Calculated properties

Crystal; Space group; Method; Hole conductivity effective mass (directional harmonic mean) [m0]; Alloy formation enthalpy from the P42/mnm parent compounds SnO2 and TiO2 [meV atom⁻¹]
TiSn3O8; Immm; DFT (PBEsol); 1.538; 25.54